Simulation summary

Within r2SCAN meta-GGA, Nb₂B in I4/mcm is found to have a lightness in the CIE L*a*b* color space of 80, a color coordinate a* of -1, a CIELAB b* of 3 and a chroma (C*_ab) of 3.
Rh₂SnSb in Pmc2₁ was studied in r2SCAN meta-GGA, where its lightness in the CIE L*a*b* color space equals 77, its color coordinate a* equals 1, its CIELAB b* equals 5 and its chroma (C*_ab) equals 5.